Calculated properties

crystal & symmetry & theory & energy spacing of the two uppermost valence bands [eV] \\
\hline
AlPSiSr$_2$ & P2$_1$/m & r²SCAN+rVV10 & 0.38 \\
Cs5S2F & C2/c & r²SCAN+rVV10 & 0.00 \\
CuGaO$_4$Pd & Imma & r2SCAN meta-GGA & 0.00 \\
GaSrY & Pnma & r2SCAN meta-GGA & 0.14 \\
P$_2$SbSe$_6$Tl & P2$_1$ & r²SCAN+rVV10 & 0.09 \\
Br$_4$K$_2$Te & I4/mmm & r²SCAN+rVV10 & 0.86 \\
Be$_2$SSe & P-4m2 & r2SCAN meta-GGA & 0.00 \\
AgCeKTe$_3$ & P2$_1$/m & r²SCAN+rVV10 & 0.34 \\
C$_9$H$_8$Br$_2$O & P2$_1$/c & r²SCAN+rVV10 & 0.00 \\
Na2Si2O5 & Pbcn & r2SCAN meta-GGA & 0.00 \\
CsK2InBr6 & R3 & r²SCAN+rVV10 & 0.00 \\
C$_7$H$_{13}$Cl$_2$Mo$_2$NO$_6$ & P-1 & r²SCAN+rVV10 & 0.06 \\
Al$_2$CaCl$_8$ & I4$_1$/acd & r²SCAN+rVV10 & 0.00 \\
ErNa$_3$O$_8$V$_2$ & P2$_1$/c & r2SCAN meta-GGA & 0.00 \\
Ag1 As1 Ba1 Te3 & P2$_{1}$/m & r²SCAN+rVV10 & 0.30 \\
CsLaGe2Br8 & P-1 & r²SCAN+rVV10 & 0.10 \\
CaK$_2$P$_2$Zn & Ibam & r²SCAN+rVV10 & 0.22 \\
F$_{10}$RbSm$_3$ & Fm-3m & r2SCAN meta-GGA & 0.00 \\
Cl$_6$Cs$_2$GeHg & Fm-3m & r²SCAN+rVV10 & 1.76 \\
C$_{13}$H$_{16}$N$_2$O$_6$S & P1 & r²SCAN+rVV10 & 0.02 \\
Na4Ac3SbS8 & R-3m & r²SCAN+rVV10 & 0.66 \\
Ca2ZrSnO6 & R3 & r2SCAN meta-GGA & 0.01 \\
orthorhombic lead hafnium oxide & Pbam & r2SCAN meta-GGA & 0.00 \\
Ba$_2$GeS$_2$Se$_2$ & P2$_1$/m & r²SCAN+rVV10 & 0.23 \\